reduced-density amorphous InGaZnO₄ (ρ = 5.24 g cm⁻³), Zn atom (neighbours O at 1.89, 1.92, 2.00 and 2.01 Å; nearest metal Ga at 2.73 Å; 2.33 Å from the defect) at interstitial H (charge 0; as H on metal; nearest metals Zn at 1.7 Å, Zn at 2.3 Å, Zn at 2.9 Å, Ga at 3.1 Å and In at 3.4 Å) by LAK on r2SCAN geometries (remark: a learned potential made the glass; the isotropic part lacks core polarization; this form is never the stable one in HSE06) -> isotropic ⁶⁷Zn hyperfine coupling -13.3 MHz, principal ⁶⁷Zn hyperfine value (smallest in size) -12.4 MHz, principal ⁶⁷Zn hyperfine value (middle in size) -13.1 MHz, principal ⁶⁷Zn hyperfine value (largest in size) -14.4 MHz
non-crystalline In–Ga–Zn oxide with [In]:[Ga]:[Zn] = 2:1:3, Zn atom (neighbours O at 1.90, 1.95 and 1.96 Å; nearest metal Ga at 2.88 Å; 1.91 Å from the defect) at an O vacancy (charge +1; the missing O was bonded to 1 Ga and 3 Zn; nearest metals Ga at 1.8 Å, Zn at 1.9 Å, Zn at 2.4 Å, Zn at 2.4 Å and Zn at 3.3 Å) by HSE06 on r2SCAN geometries (remark: not checked against measurements; a learned potential made the glass; it may ionize in a larger cell; the isotropic part lacks core polarization; this form is never the stable one in HSE06) -> isotropic ⁶⁷Zn hyperfine coupling 136 MHz, principal ⁶⁷Zn hyperfine value (smallest in size) 127 MHz, principal ⁶⁷Zn hyperfine value (middle in size) 127 MHz, principal ⁶⁷Zn hyperfine value (largest in size) 153 MHz
amorphous Ga-Zn mixed oxide with a molar Ga-to-Zn ratio of 1:1, Zn atom (neighbours O at 1.94, 1.97, 1.97 and 2.04 Å; nearest metal Zn at 2.97 Å; 2.79 Å from the defect) at interstitial H (charge 0; as H on metal; nearest metals Zn at 1.8 Å, Zn at 1.9 Å, Zn at 2.2 Å, Zn at 2.6 Å and Zn at 2.8 Å) by HSE06 on r2SCAN geometries (remark: a learned potential made the glass; the structure isn't a minimum in HSE06; the isotropic part lacks core polarization; this form is never the stable one in HSE06) -> isotropic ⁶⁷Zn hyperfine coupling -5.5 MHz, principal ⁶⁷Zn hyperfine value (smallest in size) -5.2 MHz, principal ⁶⁷Zn hyperfine value (middle in size) -5.5 MHz, principal ⁶⁷Zn hyperfine value (largest in size) -5.8 MHz
non-crystalline In–Ga–Zn oxide with [In]:[Ga]:[Zn] = 1:3:6, Zn atom (neighbours O at 1.89, 1.93, 2.01 and 2.01 Å; nearest metal Ga at 2.81 Å; 4.57 Å from the defect) at an O vacancy (charge +1; the missing O was bonded to 2 Ga and 1 Zn; nearest metals Ga at 1.7 Å, Ga at 1.8 Å, Zn at 2.6 Å, Zn at 3.2 Å and Ga at 3.3 Å) by r2SCAN (remark: not checked against measurements; a learned potential made the glass; the isotropic part lacks core polarization; this form is never the stable one in HSE06) -> isotropic ⁶⁷Zn hyperfine coupling 6.9 MHz, principal ⁶⁷Zn hyperfine value (smallest in size) 6.2 MHz, principal ⁶⁷Zn hyperfine value (middle in size) 6.3 MHz, principal ⁶⁷Zn hyperfine value (largest in size) 8.4 MHz
amorphous Ga-Zn mixed oxide with a molar Ga-to-Zn ratio of 1:2, Zn atom (neighbours O at 1.89, 1.92, 2.10, 2.23 and 2.31 Å; nearest metal Ga at 2.78 Å; 6.88 Å from the defect) at an O vacancy holding one H (charge 0; as H on metal; the missing O was bonded to 2 Ga and 1 Zn; nearest metals Zn at 1.6 Å, Ga at 1.8 Å, Zn at 3.0 Å, Ga at 3.0 Å and Zn at 3.4 Å) by LAK on r2SCAN geometries (remark: not checked against measurements; a learned potential made the glass; the isotropic part lacks core polarization; this form is never the stable one in HSE06) -> isotropic ⁶⁷Zn hyperfine coupling -7.1 MHz, principal ⁶⁷Zn hyperfine value (smallest in size) -6.8 MHz, principal ⁶⁷Zn hyperfine value (middle in size) -7.1 MHz, principal ⁶⁷Zn hyperfine value (largest in size) -7.3 MHz
amorphous In-Zn mixed oxide with a molar In-to-Zn ratio of 1:5, Zn atom (neighbours O at 1.92, 1.95 and 1.96 Å; H at 1.72 Å; nearest metal Zn at 2.84 Å; 1.72 Å from the defect) at interstitial H (charge 0; as H on metal; nearest metals Zn at 1.7 Å, Zn at 1.7 Å, Zn at 2.5 Å, Zn at 2.9 Å and Zn at 3.0 Å) by HSE06 on r2SCAN geometries (remark: a learned potential made the glass; the structure isn't a minimum in HSE06; the isotropic part lacks core polarization; this form is never the stable one in HSE06) -> isotropic ⁶⁷Zn hyperfine coupling -36.0 MHz, principal ⁶⁷Zn hyperfine value (smallest in size) -23.4 MHz, principal ⁶⁷Zn hyperfine value (middle in size) -36.6 MHz, principal ⁶⁷Zn hyperfine value (largest in size) -48.1 MHz
amorphous In-Ga-Zn oxide (In:Ga:Zn = 5:1:6), Zn atom (neighbours O at 1.90, 2.01, 2.02 and 2.05 Å; H at 1.71 Å; nearest metal Zn at 2.88 Å; 1.71 Å from the defect) at an O vacancy holding two H (charge +1; as two H on metals; the missing O was bonded to 2 In and 1 Ga; nearest metals Ga at 1.7 Å, In at 2.1 Å, Zn at 3.1 Å, In at 3.3 Å and Zn at 3.3 Å) by HSE06 on r2SCAN geometries (remark: a learned potential made the glass; the structure isn't a minimum in HSE06; the isotropic part lacks core polarization; this form is never the stable one in HSE06) -> isotropic ⁶⁷Zn hyperfine coupling -62.3 MHz, principal ⁶⁷Zn hyperfine value (smallest in size) -40.2 MHz, principal ⁶⁷Zn hyperfine value (middle in size) -64.6 MHz, principal ⁶⁷Zn hyperfine value (largest in size) -82.3 MHz
amorphous Ga-Zn mixed oxide with a molar Ga-to-Zn ratio of 1:5, Zn atom (neighbours O at 1.91, 1.96, 2.01 and 2.17 Å; nearest metal Zn at 2.94 Å; 3.06 Å from the defect) at interstitial H (charge 0; as H on metal; nearest metals Zn at 1.7 Å, Zn at 1.8 Å, Zn at 3.1 Å, Zn at 3.3 Å and Ga at 3.3 Å) by r2SCAN (remark: a learned potential made the glass; the structure isn't a minimum in HSE06; the isotropic part lacks core polarization; this form is never the stable one in HSE06) -> isotropic ⁶⁷Zn hyperfine coupling -4.6 MHz, principal ⁶⁷Zn hyperfine value (smallest in size) -3.5 MHz, principal ⁶⁷Zn hyperfine value (middle in size) -4.9 MHz, principal ⁶⁷Zn hyperfine value (largest in size) -5.5 MHz